First-principles data

compound & system & method & remark & ⁹¹Zr Fermi contact term A_iso [MHz] \\
\hline
m-ZrO2 & O monovacancy neighboring a H interstitial, charge -2, spin 1/2, on the O site with 4 Zr at a mean 2.21 Å, about C1 symmetry, nucleus: Zr with 6 O at 2.11 to 2.29 Å, with the most spin & r2SCAN on HSE06 geometries & hardly checked against measurements for such a metal; much of the isotropic part may be the PAW potential's error; the isotropic part is numerically unsure by about 3 MHz; the orbital term is left out, and may be large; the isotropic part lacks core polarization; in a test radical the isotropic part was over 25% off the all-electron value & 24.6 \\